Simulation summary

compound; symmetry; system; functional; remark; true shear stress τ at γ = 7% [GPa]; true shear stress τ at γ = 7.9% [GPa]; true shear stress τ at γ = 8.8% [GPa]; true shear stress τ at γ = 10.5% [GPa]; true shear stress τ at γ = 11.4% [GPa]; true shear stress τ at γ = 11.8% [GPa]
CuPd; Pm-3m; in shear on (110) along [1-11], other stresses relaxed; DFT (r2SCAN); "so low a stress is rough, and there may be a later peak; past the first instability in r2SCAN"; 1.31; 1.35; 1.37; 1.41; 1.41; 1.41